First-principles data

| compound | space group | system | method | remark | result |
|---|---|---|---|---|---|
| skutterudite Os₄LaAs₁₂ | - | r²SCAN geometry | LAK + Boltzmann transport with a constant mean free path | not checked against measurements | orbital magnetoresistance with the field perpendicular to the current (three-axis average, field × mean free path = 100 T nm) 1.9 %; orbital magnetoresistance with the field perpendicular to the current (three-axis average, field × mean free path = 1000 T nm) 34 %; orbital Δρ∥/ρ0 averaged over three axes at Bℓ = 100 T·nm 0.77 %; orbital Δρ∥/ρ0 averaged over three axes at Bℓ = 1000 T·nm 9.2 % |
| gas-phase reaction Sc(N(CH3)2)3 → Sc(CH3NCH2)(N(CH3)2) + HN(CH3)2 | - | - | CCSD(T)//PBE0-D3(BJ) | the same calculation in ωB97M-V missed its lab check on main-group barriers; the saddle lies below the separated products | ΔH‡(298 K), single step 154.6 kJ/mol |
| F₂ adsorbed on the hydrogen-terminated Si₀.₅Ge₀.₅(100) surface with a (2×1) dimer reconstruction and a single H on each dimer atom | - | coverage 0.82 per nm², reacted: split into 2 × F (on Si), 1 F-F bond opened | ωB97M-V//r2SCAN+rVV10 | not checked against measurements; one random arrangement of the alloy | adsorption energy with surface reaction, referenced to the gas-phase molecule (exothermic negative) -8.28 eV |
| 2-atom Pt cluster on CH₃-terminated Si(111), with one CH₃ per top-layer Si atom | - | best structure from the search, no reaction with the substrate | HSE06+D3(BJ)//r2SCAN+rVV10 | the same calculation in r2SCAN+rVV10 missed its lab check; includes a reaction with the surface; rests on an intact structure that is metastable against reacting with the surface | cluster binding energy per atom vs. separated adatoms on the surface (positive = bound) -1.76 eV; ΔE for detaching one adatom to infinite separation on the surface -3.52 eV |
| polar orthorhombic (Pca21) Hf0.5Zr0.5O2 with Ge on 3.12% of the cation sites | - | stress-free, one quasi-random Zr16Hf15GeO64 cell | HSE | not checked against measurements | unit-cell edge length a 5.271 angstrom; lattice constant b 5.035 angstrom; unit-cell edge c 5.066 angstrom |
| CdPd₂Ca₂ | #71 | crystal structure from r²SCAN, cell edges a, b, c in order of increasing length | HSE | - | ⟨vF⟩ 9.24 ×10⁵ m/s |
| pair of neutral C and F atoms in vacuum | - | lowest-lying state found, rV(r)/(Z_1Z_2) in atomic units | scalar-relativistic r2SCAN | not checked against measurements | V(r)/[Z₁Z₂e²/(4πε₀r)] at a separation of 0.05 Å 0.718; V(r)/[Z₁Z₂e²/(4πε₀r)] at a separation of 0.07 Å 0.644; V(r)/[Z₁Z₂e²/(4πε₀r)] at a separation of 0.1 Å 0.551; V(r)/[Z₁Z₂e²/(4πε₀r)] at a separation of 0.125 Å 0.485; V(r)/[Z₁Z₂e²/(4πε₀r)] at a separation of 0.15 Å 0.427; V(r)/[Z₁Z₂e²/(4πε₀r)] at a separation of 0.2 Å 0.335 |
| amorphous Al₂O₃ surface with an OH density of 7.2 nm⁻² | - | butylphosphonic acid adsorbed, supercell area of 1.11 nm² | transition-state theory on optB88-vdW//r2SCAN+rVV10 | not checked against measurements; one patch of a glass that a learned potential made; the slab has a lower form | Arrhenius Ea for molecular desorption at 250 °C 2.59 eV; log10 of the rate constant for non-dissociative desorption in s⁻¹ at 150 °C -8.7; log10 of the rate constant for non-dissociative desorption in s⁻¹ at 250 °C -2.8; log10 of the rate constant for non-dissociative desorption in s⁻¹ at 350 °C 1.2; log10 of the rate constant for non-dissociative desorption in s⁻¹ at 450 °C 4.1 |